{"formula": "Cd4TeS3", "sg": "#215", "xc": "DFT-HSE06", "calculated direct gap E_g^dir [eV]": 1.63}